Calculated properties

Mn3GeO6 (R3, #146) | r²SCAN (remark: the magnetic order is undecided) | net moment 0.00 μB/atom
Mg3Zr2O7 (Cmcm, #63) | G0W0 with spin-orbit coupling | calculated band gap 5.39 eV